{"formula": "tetragonal barium metatitanate", "case": "under uniaxial strain of -2.4% in the [110] direction", "expt.": "unstrained BaTiO3 (perovskite, P4mm): band gap 3.3 eV (approximate)", "xc": "HSE06", "computed E_g [eV]": 3.2}
{"formula": "Ca3W2N6", "sg": "I4/mmm", "case": "+1% biaxial strain in the (001) plane", "xc": "PBEsol", "density of states within about 0.4 eV of the Fermi energy [states/eV per atom]": 0.093, "E_strain [meV/atom]": 2.750, "mean in-plane normal stress in the tension-positive convention [GPa]": 3.511}
{"formula": "BeCN2", "sg": "No. 122", "case": "(001) plane strained biaxially by +0.75%", "xc": "mBEEF", "directional harmonic mean hole mass ⟨1/m_h*⟩⁻¹ [mₑ]": 1.860, "E_strain [meV/atom]": 0.080, "mean in-plane normal stress in the tension-positive convention [GPa]": 0.902}
{"formula": "Sr3SnF2", "sg": "Cmcm", "case": "at 1 GPa", "xc": "PET-OMat-S (machine-learned potential)", "volume per atom [Å3/atom]": 27}
{"formula": "KRb3Li4Te4", "sg": "No. 107", "xc": "r2SCAN", "remark": "doubtful", "directional harmonic mean hole mass ⟨1/m_h*⟩⁻¹ [mₑ]": 0.855}
{"formula": "MgZrPt4Ga2", "sg": "Amm2", "case": "+2% biaxial strain in the (001) plane", "xc": "r2SCAN", "maximum first-shell Zr–neighbour separation r_max [Å]": 2.927, "perpendicular strain ε_⊥ along the (001) normal [%]": -2.506}
{"formula": "Ba4SbTe2I", "sg": "No. 69", "xc": "r2SCAN", "volume per atom [Å3/atom]": 45}
{"formula": "In4Ga3AlP8", "sg": "No. 115", "xc": "HSE06", "remark": "doubtful", "imaginary refractive index (589 nm)": 0.001, "real refractive index (193 nm)": 1.832}
{"formula": "ZrTiNi2Ge4", "sg": "No. 99", "xc": "LDA", "remark": "doubtful: it includes the strain energy of another functional's geometry", "formation energy [eV atom⁻¹]": -0.6}
{"formula": "Sr2Pt3LiBi4", "sg": "No. 115", "xc": "vdW-DF-C09", "density of states within about 0.2 eV of the Fermi energy [states/eV per atom]": 0.379}
{"formula": "wurtzite-stannite Cu2HgGeS4", "sg": "No. 31", "case": "(010) plane strained biaxially by +1.5%", "xc": "PBEsol", "E_strain [meV/atom]": 3.388, "mean in-plane normal stress in the tension-positive convention [GPa]": 1.883}
{"formula": "Cd3GeS3Te", "sg": "No. 38", "case": "ε_biax = -4.5% in the (001) plane, all other strains zero", "xc": "HLE17", "CBM effective mass [mₑ]": 0.35}
{"formula": "Y3InS6", "sg": "Cmc21", "case": "-1.5% uniaxial strain along [100]", "xc": "HSE06", "maximum first-shell S–neighbour separation r_max [Å]": 2.914, "average transverse strain [%]": 0.352}
{"formula": "C2H4S2", "sg": "No. 33", "case": "at 4.5 GPa", "xc": "HSE06+D3", "maximum first-shell S–neighbour separation r_max [Å]": 1.628, "relative volume change [%]": -25.52}
{"formula": "TlRuCrO6", "sg": "No. 149", "xc": "SevenNet-0 (machine-learned potential)", "arithmetic mean of the Voigt and Reuss shear moduli [GPa]": 13.78, "isotropic Young's modulus in the Voigt–Reuss–Hill (VRH) scheme [GPa]": 39.09, "c11 [GPa]": 153.0, "c12 [GPa]": 103.0, "c13 [GPa]": 53.23, "c33 [GPa]": 75.02}
{"formula": "AgAuGa2O4", "sg": "No. 5", "xc": "rev-vdW-DF2", "computed E_g [eV]": 0.5}